r²SCAN predicts that an In atom (bonded to 5 O and 1 H; to 6 O without the defect; 1.80 Å from the defect) at an O vacancy holding one H (charge -1; as H on metal; the missing O was bonded to 2 In, 1 Ga and 1 Zn; nearest metals Zn at 1.6 Å, In at 2.0 Å, In at 2.7 Å, Ga at 3.3 Å and Zn at 3.4 Å) in low-density a-InGaZnO4 (ρ = 5.53 g/cm³) (remark: not checked against measurements; a learned potential made the glass; metals trap two of the electrons, and in HSE06 such forms are almost never as stable as charge +1; includes a lasting rearrangement of the glass; without the cell's charged background, about 0.2 eV higher per unit of positive charge; with the core hole its sign may differ) has an In 1s binding energy shift without final-state effects, relative to the In average in the defect-free film of -0.04 eV and an initial-state chemical shift of the In 1s XPS binding energy from the same atom's defect-free value of 0.19 eV.